DD-PBE0 on HSE06 geometries run on cubic GaAs, O_As–Vac_Ga complex, charge -1, spin 1/2, about Cs symmetry, nucleus: As with 4 Ga at 2.45 to 2.50 Å, 4.17 Å from the atom with the most spin, mean of 2 alike finished: quadrupole coupling eQVzz/h of ⁷⁵As = 14.7 MHz, net spin on the atom (in its Voronoi cell) = 0.039 electrons